Calculated properties

| crystal | symmetry | theory | CIELAB lightness | CIE 1976 a* coordinate | CIELAB b* (+ yellow, − blue) | CIELAB chroma C* |
|---|---|---|---|---|---|---|
| orthorhombic B1 Ni1 Ta1 | Pnma, No. 62 | r2SCAN meta-GGA | 78 | -1 | 6 | 6 |
| rhombohedral Al2 Ni7 Y3 | R-3m, No. 166 | r2SCAN meta-GGA | 80 | 5 | 7 | 9 |